DFT results

* Hf3NZr6 (space group Cmc2_1), (010)-oriented surface: r²SCAN work function 3.5 eV
* Sn4(CO3)Cl6·H2O (space group P21/m), (012) surface: HSE06, with the vacuum from r2SCAN+rVV10 E_vac − E_CBM (HSE06, most stable face) 2.87 eV
* AgCu7 (space group P4/mmm), neutral missing Cu atom, Cu-rich chemical potentials: r²SCAN ΔE_f 0.9 eV
* ilmenite-type O3TiZn (space group R-3): HSE06 (on a learned potential's structures, which DFT didn't relax again where its forces were small, with any size correction from that potential's own relaxations, and in HSE06's lattice) (remark: here with no correction for the supercell's size) HSE06 hybrid-functional 3D percolation barrier for oxygen vacancy hopping 1.44 eV